Computed values

ZnAu6Cu in #123 by DFT (r2SCAN) => elastic stiffness constant C11 180 GPa, elastic stiffness constant C12 132 GPa, elastic stiffness constant C13 144 GPa, elastic stiffness constant C33 168 GPa, elastic stiffness constant C44 28.5 GPa, elastic stiffness constant C66 16.2 GPa
Zn5AgCu2Mg2 in #127 by DFT (r2SCAN) => spectral reflectance R(λ) at 450 nm 76 %, spectral reflectance R(λ) at 550 nm 82 %, spectral reflectance R(λ) at 633 nm 82 %, spectral reflectance R(λ) at 650 nm 82 %
orthorhombic NiNdO3 by DFT (r2SCAN) => Curie temperature excluding 4f moments 420 K, TMF (4f moments excluded) 700 K, Weiss constant θ without 4f-electron moments 700 K, spin-wave bandwidth 927 meV
OsYb2LiO6 in #14 by DFT (r2SCAN) => average QTAIM atomic volume of Li 2.9 Å³, average QTAIM atomic volume of Yb 12.1 Å³, average QTAIM atomic volume of Os 10.2 Å³, average QTAIM atomic volume of O 12.3 Å³